crystal & case & method & remark & Arrhenius desorption activation energy of the intact molecule at 250 °C [eV] & log10 of the rate constant for non-dissociative desorption in s⁻¹ at 150 °C & log10 of the rate constant for non-dissociative desorption in s⁻¹ at 250 °C & log10 of the rate constant for non-dissociative desorption in s⁻¹ at 350 °C & log10 of the rate constant for non-dissociative desorption in s⁻¹ at 450 °C \\
\hline
methylated amorphous SiO2 (a model of SiOCH), with 2.8 Si-CH3 and 1.4 OH per nm² & bis(1-dimethylamino-2-propoxo)copper adsorbed, 1.45 nm² cell & transition-state theory on ωB97M-V//r²SCAN+rVV10 & not checked against measurements; one patch of a glass that a learned potential made; the slab may have a lower form & 1.35 & 3.0 & 6.1 & 8.2 & 9.7 \\
amorphous HfO2 with 6.7 OH per 100 Å² of surface & Ge2H6 adsorbed, in-plane cell area 1.19 nm² & transition-state theory on rev-vdW-DF2//r²SCAN+rVV10 & not checked against measurements; one patch of a glass that a learned potential made & 0.39 & 10.7 & 11.7 & 12.2 & 12.6 \\